[DFT-r2SCAN] In-Zn-O in the amorphous phase (In:Zn at. ratio 2:1), Zn atom (bonded to 4 O; 3.16 Å from the defect) at interstitial H (charge +1; as a hydroxyl; nearest metals Zn at 2.4 Å, Zn at 2.5 Å, Zn at 2.5 Å, In at 2.8 Å and Zn at 2.9 Å) (remark: not checked against measurements; a learned potential made the glass; without the cell's charged background, about 0.2 eV higher per unit of positive charge; with the core hole its sign may differ): initial-state Zn 1s binding-energy shift (relative to its element's mean in the defect-free film) = 0.41 eV, initial-state Zn 1s binding-energy shift (relative to the same atom without the defect) = 0.07 eV
[DFT-r2SCAN] amorphous mixed oxide of indium, gallium and zinc in the atomic proportions 5:1:6, Zn atom (bonded to 5 O; 2.80 Å from the defect) at an O vacancy holding one H (charge +1; as H on metal; the missing O was bonded to 1 In and 2 Zn; nearest metals Zn at 1.9 Å, Zn at 2.0 Å, In at 2.3 Å, Zn at 2.8 Å and Zn at 3.1 Å) (remark: not checked against measurements; a learned potential made the glass; includes a lasting rearrangement of the glass; without the cell's charged background, about 0.2 eV higher per unit of positive charge; with the core hole its sign may differ): initial-state Zn 1s binding-energy shift (relative to its element's mean in the defect-free film) = 0.02 eV, initial-state Zn 1s binding-energy shift (relative to the same atom without the defect) = -0.07 eV
[DFT-r2SCAN] amorphous In-Zn oxide (In:Zn = 1:1), Zn atom (bonded to 4 O; to 5 O without the defect; 2.21 Å from the defect) at an O vacancy (charge +2; the missing O was bonded to 3 In and 1 Zn; nearest metals In at 2.0 Å, Zn at 2.2 Å, In at 2.4 Å, In at 2.5 Å and In at 3.5 Å) (remark: not checked against measurements; a learned potential made the glass; without the cell's charged background, about 0.2 eV higher per unit of positive charge; with the core hole its sign may differ): initial-state Zn 1s binding-energy shift (relative to its element's mean in the defect-free film) = 0.22 eV, initial-state Zn 1s binding-energy shift (relative to the same atom without the defect) = -0.16 eV
[DFT-r2SCAN] Ga-Zn-O in the amorphous phase (Ga:Zn at. ratio 1:1), Zn atom (bonded to 4 O; 3.85 Å from the defect) at an O vacancy holding two H (charge +2; as one H on metal and a hydroxyl; the missing O was bonded to 2 Ga and 1 Zn; nearest metals Ga at 1.8 Å, Zn at 2.2 Å, Ga at 2.9 Å, Zn at 3.1 Å and Ga at 3.2 Å) (remark: not checked against measurements; a learned potential made the glass; without the cell's charged background, about 0.2 eV higher per unit of positive charge; with the core hole its sign may differ): initial-state Zn 1s binding-energy shift (relative to its element's mean in the defect-free film) = 0.39 eV, initial-state Zn 1s binding-energy shift (relative to the same atom without the defect) = 0.57 eV
[DFT-r2SCAN] amorphous mixed oxide of indium, gallium and zinc in the atomic proportions 1:1:2, Zn atom (bonded to 4 O; 3.14 Å from the defect) at an O vacancy (charge +2; the missing O was bonded to 1 Ga and 2 Zn; nearest metals Zn at 2.4 Å, Zn at 2.5 Å, Ga at 3.0 Å, Zn at 3.1 Å and Ga at 3.3 Å) (remark: not checked against measurements; a learned potential made the glass; without the cell's charged background, about 0.2 eV higher per unit of positive charge; with the core hole its sign may differ): initial-state Zn 1s binding-energy shift (relative to its element's mean in the defect-free film) = -0.15 eV, initial-state Zn 1s binding-energy shift (relative to the same atom without the defect) = -0.10 eV
[DFT-r2SCAN] In-Zn-O in the amorphous phase (In:Zn at. ratio 1:2), Zn atom (neighbours O at 1.94, 1.97 and 2.02 Å; H at 1.68 Å; nearest metal Zn at 2.94 Å; 1.68 Å from the defect) at an O vacancy holding one H (charge +1; as H on metal; the missing O was bonded to 2 In and 2 Zn; nearest metals Zn at 1.9 Å, In at 2.3 Å, Zn at 2.6 Å, In at 2.7 Å and Zn at 3.1 Å) (remark: not checked against measurements; a learned potential made the glass; without the cell's charged background, about 0.2 eV higher per unit of positive charge; with the core hole its sign may differ): initial-state Zn 1s binding-energy shift (relative to its element's mean in the defect-free film) = 0.77 eV, initial-state Zn 1s binding-energy shift (relative to the same atom without the defect) = 0.66 eV
[DFT-r2SCAN] amorphous In-Ga-Zn oxide (In:Ga:Zn = 10:1:1), Zn atom (bonded to 4 O; 3.66 Å from the defect) at interstitial H (charge +1; as a hydroxyl; nearest metals In at 2.6 Å, Ga at 2.7 Å, In at 2.7 Å, In at 3.3 Å and In at 3.4 Å) (remark: not checked against measurements; a learned potential made the glass; includes a lasting rearrangement of the glass; without the cell's charged background, about 0.2 eV higher per unit of positive charge; with the core hole its sign may differ): initial-state Zn 1s binding-energy shift (relative to its element's mean in the defect-free film) = -0.18 eV, initial-state Zn 1s binding-energy shift (relative to the same atom without the defect) = -0.12 eV
[DFT-r2SCAN] amorphous mixed oxide of indium, gallium and zinc in the atomic proportions 1:1:4, Zn atom (with a share of the trapped electrons; neighbours O at 1.97, 2.05 and 2.07 Å; nearest metal Zn at 2.50 Å; 1.58 Å from the defect) at an O vacancy with one H 2.9 Å away (charge -1; as H on metal; the missing O was bonded to 4 Zn; the metals nearest to the vacant site are Zn at 1.1 Å, Zn at 1.6 Å, Zn at 2.2 Å, Zn at 3.2 Å and Zn at 3.3 Å) (remark: not checked against measurements; a learned potential made the glass; metals trap two of the electrons, and in HSE06 such forms are almost never as stable as charge +1; includes a lasting rearrangement of the glass; without the cell's charged background, about 0.2 eV higher per unit of positive charge; with the core hole its sign may differ): initial-state Zn 1s binding-energy shift (relative to its element's mean in the defect-free film) = 0.59 eV, initial-state Zn 1s binding-energy shift (relative to the same atom without the defect) = 0.80 eV
[DFT-r2SCAN] amorphous In-Ga-Zn oxide (In:Ga:Zn = 2:1:3), Zn atom (bonded to 3 O; to 4 O without the defect; 2.39 Å from the defect) at an O vacancy (charge +2; the missing O was bonded to 1 Ga and 3 Zn; nearest metals Zn at 2.3 Å, Zn at 2.4 Å, Zn at 2.6 Å, Ga at 3.0 Å and Zn at 3.4 Å) (remark: not checked against measurements; a learned potential made the glass; without the cell's charged background, about 0.2 eV higher per unit of positive charge; with the core hole its sign may differ): initial-state Zn 1s binding-energy shift (relative to its element's mean in the defect-free film) = 0.65 eV, initial-state Zn 1s binding-energy shift (relative to the same atom without the defect) = 0.99 eV
[DFT-r2SCAN] amorphous mixed oxide of indium, gallium and zinc in the atomic proportions 1:3:6, Zn atom (with a share of the trapped electrons; neighbours O at 1.96, 2.07 and 2.26 Å; nearest metal Zn at 2.45 Å; 1.64 Å from the defect) at an O vacancy (charge 0; the missing O was bonded to 4 Zn; nearest metals Zn at 1.6 Å, Zn at 1.8 Å, Zn at 1.8 Å, Zn at 2.9 Å and Zn at 3.1 Å) (remark: not checked against measurements; a learned potential made the glass; with the core hole its sign may differ): initial-state Zn 1s binding-energy shift (relative to its element's mean in the defect-free film) = 1.05 eV, initial-state Zn 1s binding-energy shift (relative to the same atom without the defect) = 0.60 eV
[DFT-r2SCAN] Ga-Zn-O in the amorphous phase (Ga:Zn at. ratio 1:5), Zn atom (bonded to 4 O; to 3 O without the defect; 2.37 Å from the defect) at an O vacancy (charge +2; the missing O was bonded to 4 Zn; nearest metals Zn at 2.1 Å, Zn at 2.4 Å, Zn at 2.6 Å, Zn at 3.0 Å and Ga at 3.2 Å) (remark: not checked against measurements; a learned potential made the glass; includes a lasting rearrangement of the glass; without the cell's charged background, about 0.2 eV higher per unit of positive charge; with the core hole its sign may differ): initial-state Zn 1s binding-energy shift (relative to its element's mean in the defect-free film) = 0.24 eV, initial-state Zn 1s binding-energy shift (relative to the same atom without the defect) = 0.12 eV
[DFT-r2SCAN] amorphous In-Zn oxide (In:Zn = 1:3), Zn atom (neighbours O at 1.87, 1.87 and 1.90 Å; nearest metal Zn at 2.74 Å; 3.6 Å from the defect) at interstitial H (charge +1; as a hydroxyl; nearest metals Zn at 2.4 Å, Zn at 2.5 Å, In at 2.6 Å, In at 2.9 Å and Zn at 2.9 Å) (remark: not checked against measurements; a learned potential made the glass; includes a lasting rearrangement of the glass; without the cell's charged background, about 0.2 eV higher per unit of positive charge; with the core hole its sign may differ): initial-state Zn 1s binding-energy shift (relative to its element's mean in the defect-free film) = 0.75 eV, initial-state Zn 1s binding-energy shift (relative to the same atom without the defect) = 0.65 eV
[DFT-r2SCAN] amorphous mixed oxide of indium, gallium and zinc in the atomic proportions 3:1:1, Zn atom (bonded to 4 O; to 5 O without the defect; 2.99 Å from the defect) at an O vacancy holding one H (charge -1; as H on metal; the missing O was bonded to 2 In and 2 Zn; nearest metals Zn at 1.9 Å, In at 2.2 Å, In at 2.3 Å, Zn at 2.3 Å and Zn at 3.0 Å) (remark: not checked against measurements; a learned potential made the glass; it may ionize in a larger cell; metals trap two of the electrons, and in HSE06 such forms are almost never as stable as charge +1; without the cell's charged background, about 0.2 eV higher per unit of positive charge; with the core hole its sign may differ): initial-state Zn 1s binding-energy shift (relative to its element's mean in the defect-free film) = 0.59 eV, initial-state Zn 1s binding-energy shift (relative to the same atom without the defect) = 0.45 eV
[DFT-r2SCAN] Ga-Zn-O in the amorphous phase (Ga:Zn at. ratio 1:2), Zn atom (bonded to 4 O; to 5 O without the defect; 3.68 Å from the defect) at an O vacancy holding one H (charge -1; as H on metal; the missing O was bonded to 1 Ga and 3 Zn; nearest metals Ga at 1.8 Å, Zn at 2.1 Å, Zn at 2.2 Å, Zn at 2.8 Å and Zn at 3.2 Å) (remark: not checked against measurements; a learned potential made the glass; metals trap two of the electrons, and in HSE06 such forms are almost never as stable as charge +1; without the cell's charged background, about 0.2 eV higher per unit of positive charge; with the core hole its sign may differ): initial-state Zn 1s binding-energy shift (relative to its element's mean in the defect-free film) = 0.28 eV, initial-state Zn 1s binding-energy shift (relative to the same atom without the defect) = 0.09 eV
[DFT-r2SCAN] amorphous mixed oxide of indium, gallium and zinc in the atomic proportions 2:1:1, Zn atom (bonded to 4 O; 3.11 Å from the defect) at an O vacancy with one H 2.6 Å away (charge -1; as H on metal; the missing O was bonded to 2 In and 2 Zn; the metals nearest to the vacant site are Zn at 1.6 Å, In at 1.9 Å, In at 2.1 Å, Zn at 2.5 Å and Zn at 3.5 Å) (remark: not checked against measurements; a learned potential made the glass; metals trap two of the electrons, and in HSE06 such forms are almost never as stable as charge +1; without the cell's charged background, about 0.2 eV higher per unit of positive charge; with the core hole its sign may differ): initial-state Zn 1s binding-energy shift (relative to its element's mean in the defect-free film) = -0.29 eV, initial-state Zn 1s binding-energy shift (relative to the same atom without the defect) = -0.32 eV
[DFT-r2SCAN] amorphous mixed oxide of indium, gallium and zinc in the atomic proportions 3:1:2, Zn atom (bonded to 4 O; 3.19 Å from the defect) at interstitial H (charge -1; as H on metal; nearest metals Ga at 1.7 Å, In at 1.9 Å, In at 2.3 Å, Zn at 3.2 Å and Ga at 3.5 Å) (remark: not checked against measurements; a learned potential made the glass; usually not the lowest form at this charge; without the cell's charged background, about 0.2 eV higher per unit of positive charge; with the core hole its sign may differ): initial-state Zn 1s binding-energy shift (relative to its element's mean in the defect-free film) = 0.00 eV, initial-state Zn 1s binding-energy shift (relative to the same atom without the defect) = -0.02 eV
[DFT-r2SCAN] amorphous mixed oxide of indium, gallium and zinc in the atomic proportions 4:1:1, Zn atom (bonded to 4 O; 3.68 Å from the defect) at an O vacancy with one H 4.0 Å away (charge -1; as H on metal; the missing O was bonded to 4 In; the metals nearest to the vacant site are In at 1.7 Å, In at 1.9 Å, In at 2.0 Å, Zn at 3.7 Å and Ga at 3.8 Å) (remark: not checked against measurements; a learned potential made the glass; metals trap two of the electrons, and in HSE06 such forms are almost never as stable as charge +1; without the cell's charged background, about 0.2 eV higher per unit of positive charge; with the core hole its sign may differ): initial-state Zn 1s binding-energy shift (relative to its element's mean in the defect-free film) = 0.23 eV, initial-state Zn 1s binding-energy shift (relative to the same atom without the defect) = 0.03 eV
[DFT-r2SCAN] In-Zn-O in the amorphous phase (In:Zn at. ratio 1:5), Zn atom (neighbours O at 1.98, 1.99 and 2.01 Å; H at 1.66 Å; nearest metal Zn at 2.69 Å; 1.66 Å from the defect) at an O vacancy holding two H (charge +2; as one H on metal and a hydroxyl; the missing O was bonded to 4 Zn; nearest metals Zn at 1.9 Å, Zn at 2.0 Å, Zn at 2.2 Å, Zn at 2.4 Å and Zn at 2.7 Å) (remark: not checked against measurements; a learned potential made the glass; without the cell's charged background, about 0.2 eV higher per unit of positive charge; with the core hole its sign may differ): initial-state Zn 1s binding-energy shift (relative to its element's mean in the defect-free film) = 0.70 eV, initial-state Zn 1s binding-energy shift (relative to the same atom without the defect) = 0.70 eV
[DFT-r2SCAN] low-density amorphous structure of InGaZnO4 at 5.53 grams per cubic centimetre, Zn atom (neighbours O at 1.87 and 1.98 Å; H at 1.59 Å; nearest metal Zn at 2.64 Å; 1.59 Å from the defect) at an O vacancy holding one H (charge -1; as H on metal; the missing O was bonded to 1 Ga and 2 Zn; nearest metals Zn at 1.2 Å, Zn at 1.8 Å, Ga at 1.9 Å, Zn at 3.3 Å and Ga at 3.8 Å) (remark: not checked against measurements; a learned potential made the glass; it may ionize in a larger cell; metals trap two of the electrons, and in HSE06 such forms are almost never as stable as charge +1; without the cell's charged background, about 0.2 eV higher per unit of positive charge; with the core hole its sign may differ): initial-state Zn 1s binding-energy shift (relative to its element's mean in the defect-free film) = 0.77 eV, initial-state Zn 1s binding-energy shift (relative to the same atom without the defect) = 0.69 eV
[DFT-r2SCAN] amorphous mixed oxide of indium, gallium and zinc in the atomic proportions 2:1:2, Zn atom (bonded to 4 O; 4.00 Å from the defect) at interstitial H (charge -1; as H on metal; nearest metals Zn at 1.6 Å, In at 1.9 Å, Ga at 3.4 Å, Zn at 3.5 Å and Zn at 3.5 Å) (remark: not checked against measurements; a learned potential made the glass; usually not the lowest form at this charge; without the cell's charged background, about 0.2 eV higher per unit of positive charge; with the core hole its sign may differ): initial-state Zn 1s binding-energy shift (relative to its element's mean in the defect-free film) = 0.04 eV, initial-state Zn 1s binding-energy shift (relative to the same atom without the defect) = 0.07 eV
[DFT-r2SCAN] amorphous In-Ga-Zn oxide (In:Ga:Zn = 1:2:1), Zn atom (bonded to 4 O; 2.96 Å from the defect) at interstitial H (charge -1; as H on metal; nearest metals Ga at 1.6 Å, Ga at 2.7 Å, Zn at 2.7 Å, Zn at 3.0 Å and Zn at 3.3 Å) (remark: not checked against measurements; a learned potential made the glass; usually not the lowest form at this charge; without the cell's charged background, about 0.2 eV higher per unit of positive charge; with the core hole its sign may differ): initial-state Zn 1s binding-energy shift (relative to its element's mean in the defect-free film) = -0.08 eV, initial-state Zn 1s binding-energy shift (relative to the same atom without the defect) = -0.21 eV
[DFT-r2SCAN] amorphous mixed oxide of indium, gallium and zinc in the atomic proportions 5:1:3, Zn atom (bonded to 4 O; 2.86 Å from the defect) at an O vacancy (charge +2; the missing O was bonded to 2 In and 2 Zn; nearest metals In at 2.1 Å, Zn at 2.4 Å, In at 2.5 Å, Zn at 2.7 Å and Zn at 2.9 Å) (remark: not checked against measurements; a learned potential made the glass; includes a lasting rearrangement of the glass; without the cell's charged background, about 0.2 eV higher per unit of positive charge; with the core hole its sign may differ): initial-state Zn 1s binding-energy shift (relative to its element's mean in the defect-free film) = -0.16 eV, initial-state Zn 1s binding-energy shift (relative to the same atom without the defect) = -0.11 eV
[DFT-r2SCAN] Ga-Zn-O in the amorphous phase (Ga:Zn at. ratio 2:1), Zn atom (bonded to 4 O and 1 H; to 4 O without the defect; 1.87 Å from the defect) at an O vacancy with one H 2.5 Å away (charge -1; as H on metal; the missing O was bonded to 2 Ga and 2 Zn; the metals nearest to the vacant site are Zn at 1.6 Å, Ga at 2.1 Å, Ga at 2.2 Å, Zn at 2.4 Å and Ga at 3.6 Å) (remark: not checked against measurements; a learned potential made the glass; metals trap two of the electrons; without the cell's charged background, about 0.2 eV higher per unit of positive charge; with the core hole its sign may differ): initial-state Zn 1s binding-energy shift (relative to its element's mean in the defect-free film) = -0.49 eV, initial-state Zn 1s binding-energy shift (relative to the same atom without the defect) = -0.22 eV
[DFT-r2SCAN] amorphous mixed oxide of indium, gallium and zinc in the atomic proportions 1:3:2, Zn atom (bonded to 4 O; 3.81 Å from the defect) (the higher in shift of 2 such) at an O vacancy (charge 0; the missing O was bonded to 2 Ga and 1 Zn; nearest metals Ga at 1.5 Å, Ga at 1.6 Å, Zn at 1.9 Å, Ga at 3.5 Å and Zn at 3.5 Å) (remark: not checked against measurements; a learned potential made the glass; with the core hole its sign may differ): initial-state Zn 1s binding-energy shift (relative to its element's mean in the defect-free film) = 0.18 eV, initial-state Zn 1s binding-energy shift (relative to the same atom without the defect) = 0.09 eV